Computed values

KCdWNbO6 (F-43m) by GGA-PBE → formation enthalpy -2.0 eV per atom
TaPbCSn (P3m1) by rev-vdW-DF2 → formation enthalpy 1.1 eV per atom
WC (P63mc) by GGA-PBEsol → formation enthalpy 0.5 eV per atom; vs lab value: WC (hexagonal, P-6m2): formation enthalpy = -0.212 eV/atom
rock-salt HfN by PBE+SOC → formation enthalpy -1.7 eV per atom; vs lab value: formation enthalpy = -373.6 kJ/mol, or -1.936 eV/atom (298.15 K)